1. bixbyite In2O3 in Ia-3, Mg on In's site next to Ti on In's site, charge +1, spin 1/2, on the In site with 6 O at a mean 2.18 Å and the In site with 6 O at a mean 2.19 Å, about C1 symmetry, nucleus: In with 6 O at 2.15 to 2.32 Å, 3.65 Å from the atom with the most spin: r2SCAN on HSE06 geometries (remark: a lower, rearranged state exists; the isotropic part lacks core polarization) isotropic ¹¹⁵In hyperfine coupling a -23.2 MHz, axial ¹¹⁵In hyperfine coupling b (A∥ = a + 2b) -0.94 MHz